DFT results

crystal	symmetry	system	functional	result	experiment
orthorhombic Nb2O5	Pmmn	(010) slab, d_slab = 19.3 Å	DFT (r2SCAN)	E_vac − E_VBM 6.1 eV	Nb2O5 (phase not stated): ionisation energy 7.79 eV
Cd2Hg3Se2Te3	Imm2	(100) surface, 9.0 Å film	DFT-PBEsol	specific surface energy 0.2 J m-2	-
K5Ba2Sb3	-	(100) surface slab, around 9 Å in thickness, indices relative to the ordered structure's axes, outermost K exchanged for Rb	DFT (r2SCAN)	electronic density of states near the Fermi level (within about 0.2 eV) 0.220 states/eV per atom	-
monoclinic GeSi2N4	P21/m	neutral Si self-interstitial, supercell of 28 atoms	DFT-PBEsol	greatest distance moved by any host atom 2.429 angstrom	-